Simulation summary

## MoSnS4 (space group P-6m2)
r2SCAN results
remark: doubtful: it includes the strain energy of another functional's geometry
ΔH_f: -0.5 eV atom⁻¹